First-principles data

Q: What does HSE06 ΔSCF on r2SCAN+rVV10 geometries give for a surface O atom (bonded to 3 Hf, and to Zr of the adsorbate; 0.9 Å below the adsorbate-free surface's top heavy atom) beside the adsorbed product of the step ZrCl4 → ZrCl3* + Cl* on bare monoclinic HfO2(-111) (coverage 0.76 per nm²) (remark: its lab check passed, but had no case like this; the product may have lower forms)?
A: The O 1s BE (vs. E_vac of the adsorbate-free surface, one-point calibration to experiment) is 535.81 eV and the oxygen 1s core-electron binding energy shift (ΔCEBE) from the same level in the substrate is 0.33 eV.

Q: What does HSE06 ΔSCF on r2SCAN+rVV10 geometries give for a surface O atom (bonded to Si, and to Ti of the adsorbate; 0.3 Å below the adsorbate-free surface's top heavy atom) beside the adsorbed product of the step O-Ti(C5H5)(NMe2)2* + O3 → O-Ti(NMe2)2(C5H5O3)* (earlier: TiCp(NMe2)3 binds at O-H and loses NMe2 as HNMe2) on α-cristobalite SiO2 (101) with silanol number αOH = 4.9 nm⁻² (single silanols) (coverage 0.61 × 10¹⁴ cm⁻²) (remark: its lab check passed, but had no case like this; the product may have lower forms)?
A: The O 1s BE (vs. E_vac of the adsorbate-free surface, one-point calibration to experiment) is 536.73 eV and the oxygen 1s core-electron binding energy shift (ΔCEBE) from the same level in the substrate is -1.23 eV.